Calculated properties

| crystal | space group | case | functional | remark | result |
|---|---|---|---|---|---|
| Nb2TiSb | Ama2 | - | DFT-PBEsol | - | electronic density of states near the Fermi level (within about 0.2 eV) 1.166 states/eV per atom; isotropic shear modulus μ (Hill approximation) 50.08 GPa; Young's modulus E in the Hill approximation 136.6 GPa; polycrystalline Poisson's ratio ν (Hill average) 0.363; longitudinal wave velocity of the polycrystalline aggregate 5.288 km/s; aggregate shear-wave velocity VS 2.449 km/s |
| Ba2GeO4 | I4/mmm | - | HISS | - | calculated bandgap 5.31 eV |
| 8H-SiC | - | under biaxial strain of +1% in the (0001) plane | Tersoff (force field) | - | strain-induced change in total energy 3.752 meV per atom; ⟨σ∥⟩ (tension positive) 5.846 GPa |
| Zn3Hg2S2Te3 | R3m | - | PET-OMat-S (machine-learned potential) | - | bulk modulus 44 GPa |
| ordered Hf0.25Zr0.75Al | Cm | - | SG4 | - | electronic density of states near the Fermi level (within about 0.2 eV) 0.672 states/eV per atom |
| IrLaAs2 | R-3m | - | DFT-PBEsol | - | second-order elastic constant C33 149.9 GPa; second-order elastic constant C44 77.53 GPa; polycrystalline Poisson's ratio ν (Hill average) 0.281; longitudinal wave velocity of the polycrystalline aggregate 4.617 km/s; aggregate shear-wave velocity VS 2.549 km/s; θD^el 311.7 K |
| Y2C electride | R-3m | under biaxial strain of -0.8% in the (0001) plane | PET-OMAD-S (machine-learned potential) | - | strain-induced change in total energy 1.398 meV per atom; ⟨σ∥⟩ (tension positive) -1.258 GPa |
| Rb2PbCd2Se4 | C2/m | - | DFT-HSE06 | - | lattice parameter along the a axis 16.70 Å; lattice constant b 4.412 Å; length of lattice vector c 8.273 Å; calculated density 5.303 g/cc; ⟨dNN⟩ 2.886 Å; cell angle beta (conventional cell) 109.2 ° |
| β-Mo2HfO8 | - | under biaxial strain of -2% in the (001) plane | DFT-HSE06 | - | largest Hf–ligand distance in the first coordination shell 2.271 Å; lattice strain perpendicular to the (001) planes 1.620 % |
| In2Ga4PAs5 | P3m1 | - | DFT-HSE06 | - | atomic volume 24.3 Å³ per atom |
| AlZn2AuTe4 | I-42m | lattice fixed to that of AgZn2AlTe4 | DFT-r2SCAN | without LO-TO splitting | maximum zone-center phonon frequency (no LO-TO splitting) 306 1/cm |
| PdNiMg2 | Fm-3m | - | DFT-r2SCAN | - | heat of formation -0.40 eV atom⁻¹ |
| K2PbBr4 | C2/m | - | GW (G₀W₀@PBEsol) | - | calculated bandgap 4.40 eV |
| AgBSe2 | Cc | - | DFT-PBEsol | - | aggregate shear-wave velocity VS 1.500 km/s; θD^el 177.6 K |
| TaRhSn | F-43m | +3% biaxial strain in the (001) plane | N12 | - | calculated Eg (direct) 1.075 eV |
| MgHgZn3Se5 | R3m | - | DFT-r2SCAN | - | reciprocal of the direction-averaged inverse hole effective mass 0.329 m₀ |
| Au3Si | Pm-3m | - | DFT-HSE06 | - | electronic density of states near the Fermi level (within about 0.2 eV) 0.306 states/eV per atom; Fermi velocity averaged over the Fermi surface 10.02 10⁵ m/s |
| Ti2Ge2O7 | C2/m | lattice fixed to that of Ti2Si2O7 | DFT-r2SCAN | doubtful: it relaxed to a cell whose proportions differ from the given one's by over 8%; without LO-TO splitting | maximum zone-center phonon frequency (no LO-TO splitting) 1107 1/cm |
| Ba2Br5 | Ibam | under biaxial strain of -0.75% in the (001) plane | DFT-r2SCAN | - | frequency of the lowest Γ-point optical mode (negative values denote imaginary frequencies) 40.96 1/cm |
| Cd2ZnO3 | Cc | - | MACE-MPA-0 (machine-learned potential) | - | bulk modulus 103 GPa |
| ZnLaPt2Al2 | P-3m1 | - | DFT (LDA) | - | heat of formation -0.89 eV atom⁻¹ |
| Cs2SiAsP | Ima2 | - | PBEsol+D3(BJ) | - | average electron effective mass 0.55 m₀ |
| PtRh2Zn | I4/mmm | - | MACE-MPA-0 (machine-learned potential) | - | atomic volume 14.3 Å³ per atom |
| NiRuMo2 | Pmm2 | - | DFT-r2SCAN | - | atomic volume 13.8 Å³ per atom |